silicon carbide (#186), substitutional Si on the C site at the C-core 90° Shockley partial in the basal plane, 4H polytype, Burgers vector 1/3⟨1-100⟩, line along ⟨11-20⟩, glide plane (0001), core structure: glide set, with the single-period reconstruction, one defect per 12.3 Å of line
functional: r²SCAN
remark: this method missed its lab check in Si; the clean core has a lower form, which was corrected for
binding energy to the dislocation (positive if they attract, Fermi level 0.51 eV above the valence band): 2.52 eV
binding energy to the dislocation (positive if they attract, Fermi level 2.07 eV above the valence band): 3.01 eV